DFT results

## Mg₄Ag₃Au₂ (C2/m)
r2SCAN meta-GGA results
orbital-resolved DOS at EF for Ag 4d (eV⁻¹ per Ag atom): 0.029
orbital-resolved DOS at EF for Au 5d (eV⁻¹ per Au atom): 0.043